Calculated properties

Formula & Space group & Case & Functional & Remark & Result \\
\hline
AuMn2Zn & I-4m2 & - & MACE-MPA-0 (machine-learned potential) & not the ground state & lowest zone-center optical phonon frequency (negative if imaginary) 100.9 cm^-1 \\
OsAsSe & P2$_{1}$/c & - & PET-MAD-S 1.6 (machine-learned potential) & - & lowest zone-center optical phonon frequency (negative if imaginary) 107.3 cm^-1 \\
Ba10SrLa & I4/mmm & - & DFT (PBEsol) & - & lowest zone-center optical phonon frequency (negative if imaginary) 31.44 cm^-1 \\
HfZrPtSe$_{6}$ & P3m1 & biaxial ε$_{∥}$ = -0.5%, (0001) plane & r2SCAN+rVV10 & - & lowest zone-center optical phonon frequency (negative if imaginary) 19.79 cm^-1 \\
HfWSe$_{2}$Te$_{2}$ & P$\bar{6}$m2 & with the lattice vectors of VWSe$_{2}$Te$_{2}$ & r2SCAN+rVV10 & - & lowest zone-center optical phonon frequency (negative if imaginary) 24.78 cm^-1 \\
B1 ScS & - & uniaxial strain ∥ [001]: -2.25%, transverse dimensions constant & DFT (r2SCAN) & - & lowest zone-center optical phonon frequency (negative if imaginary) 313.1 cm^-1 \\
Na$_{3}$HF$_{2}$ & Immm & uniaxial strain ∥ [001]: +1.6%, transverse dimensions constant & DFT (r2SCAN) & - & lowest zone-center optical phonon frequency (negative if imaginary) 154.0 cm^-1; ε$_{∞}$ (isotropic average) 2.088; n$_{∞}$ (orientational average) 1.445 \\
Cu2Te & C2/m & - & rVV10 & - & lowest zone-center optical phonon frequency (negative if imaginary) 55.91 cm^-1 \\
LiIrTe$_{2}$ & R$\bar{3}$m & - & DFT (r2SCAN) & - & lowest zone-center optical phonon frequency (negative if imaginary) 62.52 cm^-1 \\
HfTi$_{2}$Ru$_{3}$Al$_{6}$ & Imm2 & - & DFT (r2SCAN) & - & lowest zone-center optical phonon frequency (negative if imaginary) 84.97 cm^-1 \\
RbNaPtF$_{6}$ & P312 & - & SOGGA & - & lowest zone-center optical phonon frequency (negative if imaginary) 44.79 cm^-1 \\
Zn$_{2}$GaBiO$_{6}$ & R3 & - & DFT (r2SCAN) & - & lowest zone-center optical phonon frequency (negative if imaginary) 108.7 cm^-1 \\
SbN9 & R-3 & at 6 GPa & HSE06+D3(BJ) & - & lowest zone-center optical phonon frequency (negative if imaginary) 83.53 cm^-1 \\
InAlO$_{3}$ & P2$_{1}$/m & - & DFT (r2SCAN) & - & lowest zone-center optical phonon frequency (negative if imaginary) 85.50 cm^-1 \\
RhCu$_{2}$Al$_{3}$ & P$\bar{3}$m1 & - & DFT (PBEsol) & - & lowest zone-center optical phonon frequency (negative if imaginary) 108.3 cm^-1; ρ$_{ph}$(300 K) in the ab plane 7.450 μΩ-cm; phonon resistivity ρ$_{ph}$ parallel to c at T = 300 K 11.19 μΩ-cm; λ$_{e}$-ph 0.249; average distance an electron travels between collisions at 300 K 16.42 nm \\
TiAg$_2$BeSe$_4$ & I$\bar{4}$ & at 2 GPa & DFT (r2SCAN) & - & lowest zone-center optical phonon frequency (negative if imaginary) 25.93 cm^-1; ε$_{∞}$ (isotropic average) 8.754; n$_{∞}$ (orientational average) 2.959 \\